Simulation summary

Task: estimate the r2SCAN+rVV10 result for an inhibitor layer of trichloro(propyl)silane (bound by Si(nPr)Cl3 → SiC3H7* + 3 Cl*) on W(110) (clean surface) (1.48 nm² cell) (remark: this method missed its lab check on layers' densities and losses).
Answer: saturation packing density, limited by available sites or by a loss of over 0.9 eV in energy gain relative to the first molecule 1.3 molecules per nm²

Task: estimate the rev-vdW-DF2//r2SCAN+rVV10 result for an inhibitor layer of diethyl sulfide (bound by Et2S → Et2S*) on amorphous HfO2 film surface with an areal OH density of 6.7/nm² (1.19 nm² cell) (remark: r2SCAN+rVV10 missed its lab check on layers' densities and losses; one patch of a glass that a learned potential made; this layer may not form).
Answer: saturation packing density, limited by available sites or by a loss of over 0.5 eV in energy gain relative to the first molecule 2.5 molecules per nm²

Q: What does r2SCAN+rVV10 give for an inhibitor layer of pivalic acid (bound by tBuCOOH → C5H9O2* + ½ H2) on bare Cu(111) (1.48 nm² cell) (remark: this method missed its lab check on layers' densities and losses)?
A: The saturation packing density, limited by available sites or by a loss of over 0.6 eV in energy gain relative to the first molecule is 3.4 molecules per nm².

Task: estimate the optB88-vdW//r2SCAN+rVV10 result for an inhibitor layer of butylamine (bound by BuNH2 + OH* → C4H10N* + H2O) on amorphous Al2O3 film surface with an areal OH density of 7.2/nm² (1.11 nm² cell) (remark: r2SCAN+rVV10 missed its lab check on layers' densities and losses; one patch of a glass that a learned potential made; some protons have moved; the full layer is unfavourable at 200 °C and 100 Pa; the slab has a lower form).
Answer: saturation packing density, limited by available sites or by a loss of over 0.5 eV in energy gain relative to the first molecule 3.6 molecules per nm²

Task: estimate the ωB97M-V//r2SCAN+rVV10 result for an inhibitor layer of butanethiol (bound by BuSH + OH* → C4H9S* + H2O) on amorphous SiO2 film surface with an areal OH density of 4.1/nm² (1.45 nm² cell) (remark: r2SCAN+rVV10 missed its lab check on layers' densities and losses; one patch of a glass that a learned potential made; the full layer is unfavourable at 200 °C and 100 Pa; the slab has a lower form; this layer may not form).
Answer: saturation packing density, limited by available sites or by a loss of over 0.5 eV in energy gain relative to the first molecule 3.4 molecules per nm²

Q: What does RPBE//r2SCAN+rVV10 give for an inhibitor layer of butylamine (bound by BuNH2 → C4H10N* + ½ H2) on Mo(110) (clean surface) (1.54 nm² cell) (remark: r2SCAN+rVV10 missed its lab check on layers' densities and losses)?
A: The saturation packing density, limited by available sites or by a loss of over 1.2 eV in energy gain relative to the first molecule is 4.6 molecules per nm².

Q: What does r2SCAN+rVV10 give for an inhibitor layer of aniline (bound by aniline → C6H6N* + ½ H2) on TiN (100), bare (1.78 nm² cell) (remark: this method missed its lab check on layers' densities and losses; its electronic state is in doubt)?
A: The saturation packing density, limited by available sites or by a loss of over 0.7 eV in energy gain relative to the first molecule is 4.5 molecules per nm².